Computed values

H loss from cyclo[CH(O)CHCH2CH2CHCH]* to the surface, giving cyclo[CH(O)CHCHCH2CHCH]* + H*, on Ir(100) / RPBE//rev-vdW-DF2 (remark: not checked against measurements) / reaction energy E_rxn, non-interacting separate adsorbates -0.41 eV
reaction between adsorbed Al(N(CH3)2)3 and adsorbed NiCl2 yielding Al(N(CH3)2)3Cl and NiCl adsorbates on aluminum-terminated NiAl(100) / r2SCAN+rVV10//rev-vdW-DF2 (remark: this method puts whole depositions too far uphill) / reaction energy E_rxn, non-interacting separate adsorbates 0.09 eV
reaction step from Al(CH3)3Cl* and Rh(PF3)2* to Rh(CH3)(PF3)2* and Al(CH3)2Cl* on the Rh(100) facet / rev-vdW-DF2 (remark: this method puts whole depositions too far uphill; a ligand is bound by another atom than usual; a bond is so stretched that an adsorbate may be little more than its pieces) / reaction energy E_rxn, non-interacting separate adsorbates -1.33 eV